Computed values

MACE-MPA-0 (machine-learned potential) gives Ta2CS (Amm2) (+2.4% biaxial strain in the (001) plane, other dimensions held) an energy relative to the unstrained cell of 18.96 meV/atom and a mean in-plane stress, positive in tension of 8.248 GPa.
SevenNet-l3i5+D3(BJ) (machine-learned potential) predicts that AlInPSb (Pmm2) (-1.5% biaxial strain in the (010) plane) has an energy relative to the unstrained cell of 4.259 meV/atom and a mean in-plane stress, positive in tension of -1.675 GPa.
DFT (PBEsol) predicts that Nb4AsP3 (Pmm2) (+1.5% uniaxial strain along [010], other dimensions held) has an energy relative to the unstrained cell of 3.412 meV/atom and a uniaxial stress, positive in tension of 4.868 GPa.
PET-OMat-S (machine-learned potential) gives SnGeSi4 (Imm2) (-0.75% biaxial strain in the (001) plane) an energy relative to the unstrained cell of 1.037 meV/atom and a mean in-plane stress, positive in tension of -0.958 GPa.
MEAM (force field) gives the Mn-Fe compound MnFe3 (Pmm2) (+0.8% biaxial strain in the (010) plane) an energy relative to the unstrained cell of 1.174 meV/atom and a mean in-plane stress, positive in tension of 1.948 GPa.
MACE-MPA-0 (machine-learned potential) gives GeSi13 (R3m) (-3% uniaxial strain along [1-100], other dimensions held) an energy relative to the unstrained cell of 9.532 meV/atom and a uniaxial stress, positive in tension of -5.048 GPa.
MACE-MPA-0 (machine-learned potential) gives the magnesium cadmium zinc oxide MgCd2Zn3O6 (P3m1) (-1% biaxial strain in the (0001) plane) an energy relative to the unstrained cell of 1.326 meV/atom and a mean in-plane stress, positive in tension of -1.557 GPa.
PET-OMat-S (machine-learned potential) predicts that the lead iron niobium oxide Pb2FeNbO6 (P4/mmm) (+0.75% biaxial strain in the (100) plane) has an energy relative to the unstrained cell of 1.363 meV/atom and a mean in-plane stress, positive in tension of 2.133 GPa.
PET-OMat-S (machine-learned potential) predicts that a 2D sheet of indium telluride InTe (+2% biaxial strain in its plane) has an energy relative to the unstrained cell of 5.210 meV/atom and a mean in-plane stress, positive in tension of 0.948 N/m.
r²SCAN+D3(BJ) predicts that the bismuth selenide Bi2Se (P-3m1) (+1% biaxial strain in the (0001) plane) (remark: doubtful) has an energy relative to the unstrained cell of 1.489 meV/atom.
DFT (PBEsol) gives the Cu-Ir-Pt compound Cu6Ir3Pt (P-6m2) (+2.4% biaxial strain in the (0001) plane) (remark: doubtful) an energy relative to the unstrained cell of 19.82 meV/atom.
DFT (PBEsol) gives the Au-Cu-Sn compound AuCuSn8 (C222) (+1% uniaxial strain along [100]) an energy relative to the unstrained cell of 0.427 meV/atom and a uniaxial stress, positive in tension of 0.629 GPa.
PET-OMat-S (machine-learned potential) gives Nd2O2Se (P-3m1) (-1% biaxial strain in the (0001) plane) an energy relative to the unstrained cell of 2.347 meV/atom and a mean in-plane stress, positive in tension of -1.937 GPa.
PET-OMAD-S (machine-learned potential) predicts that Ta2PSbS2 (Cm) (+0.75% shear strain between [010] and [100]) has an energy relative to the unstrained cell of 0.275 meV/atom and a shear stress of 0.576 GPa.
GFN1-xTB (tight binding) gives In6PAs5 (P3m1) (+2.4% biaxial strain in the (0001) plane, other dimensions held) an energy relative to the unstrained cell of 11.67 meV/atom and a mean in-plane stress, positive in tension of 2.658 GPa.
DFT (PBE) predicts that Sn2GeSi (Pmm2) (+1% biaxial strain in the (001) plane) has an energy relative to the unstrained cell of 1.525 meV/atom and a mean in-plane stress, positive in tension of 0.824 GPa.
DFT-LDA predicts that InAl2P3 (P3m1) (-1% uniaxial strain along [1-100]) has an energy relative to the unstrained cell of 0.755 meV/atom and a uniaxial stress, positive in tension of -1.112 GPa.
SevenNet-l3i5 (machine-learned potential) predicts that YbMg2SbBi (P3m1) (-2.25% uniaxial strain along [0001], other dimensions held) has an energy relative to the unstrained cell of 2.776 meV/atom and a uniaxial stress, positive in tension of -1.313 GPa.
EAM (force field) gives TiMo3Fe8 (P3m1) (-1.5% uniaxial strain along [0001], other dimensions held) an energy relative to the unstrained cell of 3.002 meV/atom and a uniaxial stress, positive in tension of -4.896 GPa.
DFT (PBE) gives t-Te (+2.4% uniaxial strain along [1-100], other dimensions held) an energy relative to the unstrained cell of 1.454 meV/atom and a uniaxial stress, positive in tension of 0.556 GPa.
GFN1-xTB (tight binding) gives Ga7P6As (Imm2) (+2% uniaxial strain along [100], other dimensions held) an energy relative to the unstrained cell of 3.351 meV/atom and a uniaxial stress, positive in tension of 2.316 GPa.
GFN1-xTB (tight binding) gives MoWS2Se2 (P3m1) (+2% biaxial strain in the (0001) plane) an energy relative to the unstrained cell of 8.497 meV/atom and a mean in-plane stress, positive in tension of 3.598 GPa.
DFT (PBEsol) gives Ca2Pb3Sn3 (P-4m2) (+1.5% biaxial strain in the (001) plane) an energy relative to the unstrained cell of 1.997 meV/atom and a mean in-plane stress, positive in tension of 0.808 GPa.
DFT (PBE) gives GeSi2N4 (Imma) (-0.8% biaxial strain in the (001) plane) an energy relative to the unstrained cell of 1.868 meV/atom and a mean in-plane stress, positive in tension of -4.187 GPa.
PET-OMat-S (machine-learned potential) predicts that BiInCs2BrCl5 (I4mm) (-2.25% uniaxial strain along [001]) has an energy relative to the unstrained cell of 1.659 meV/atom and a uniaxial stress, positive in tension of -0.648 GPa.
MEAM (force field) gives the Fe-Co-Ni compound Fe3CoNi2 (P4/mmm) (+1% biaxial strain in the (001) plane) an energy relative to the unstrained cell of 1.643 meV/atom and a mean in-plane stress, positive in tension of 2.212 GPa.
Stillinger-Weber (force field) gives wurtzite ZnS (+3.6% shear strain between [11-20] and [1-100]) an energy relative to the unstrained cell of 1.892 meV/atom and a shear stress of 0.914 GPa.
MACE-MPA-0 (machine-learned potential) predicts that the hafnium titanium silicide HfTiSi2 (P21/m) (+3% biaxial strain in the (100) plane, other dimensions held) has an energy relative to the unstrained cell of 32.06 meV/atom and a mean in-plane stress, positive in tension of 9.818 GPa.
DFT (PBEsol) gives the lanthanum zirconium titanium oxide La2ZrTiO7 (Cmc21) (+2% uniaxial strain along [100]) an energy relative to the unstrained cell of 2.774 meV/atom and a uniaxial stress, positive in tension of 3.792 GPa.
PET-OMAD-S (machine-learned potential) predicts that the Cu-In compound CuIn4 (I4/mmm) (+1.5% uniaxial strain along [100]) has an energy relative to the unstrained cell of 0.476 meV/atom and a uniaxial stress, positive in tension of 0.435 GPa.
MACE-MPA-0 (machine-learned potential) predicts that the Pt-Pd compound Pt4Pd (C2/m) (+1% biaxial strain in the (001) plane) has an energy relative to the unstrained cell of 1.998 meV/atom and a mean in-plane stress, positive in tension of 2.012 GPa.
EAM (force field) predicts that TaCoCu (Cmcm) (+4.5% shear strain between [001] and [010]) has an energy relative to the unstrained cell of 4.105 meV/atom and a shear stress of 2.196 GPa.